First-principles data

At the r²SCAN level, NiAs-type TiSe shows a net magnetic moment μ of 0.00 μB/atom. According to r²SCAN, BaInF5 in C2/c has a net magnetic moment μ of 0.00 μB/atom. At the HSE06 level, Bi24V2O41 in No. 16 shows a net magnetic moment μ of 0.00 μB/atom. At the r²SCAN level, Nb5Pd4As4 in No. 87 shows a net magnetic moment μ of 0.00 μB/atom. At the r²SCAN level, NaYO2 in No. 166 shows a net magnetic moment μ of 0.00 μB/atom. According to r²SCAN, Zn2TiON2 in P21 has a net magnetic moment μ of 0.00 μB/atom. According to r²SCAN+rVV10, MgCd2S3 in Imm2 has a net magnetic moment μ of 0.00 μB/atom. According to r²SCAN, Nd5Hf3N8 in No. 166 (remark: 4f moments left out) has a net magnetic moment μ of 0.00 μB/atom. At the r²SCAN level, Li8TiO6 in No. 148 shows a net magnetic moment μ of 0.00 μB/atom. At the r²SCAN level, SrMg3H8 in No. 221 shows a net magnetic moment μ of 0.00 μB/atom. According to r²SCAN+rVV10, Ba4Ti3O10 in No. 42 has a net magnetic moment μ of 0.00 μB/atom. According to r²SCAN+U, Cd2OS in No. 122 has a net magnetic moment μ of 0.00 μB/atom.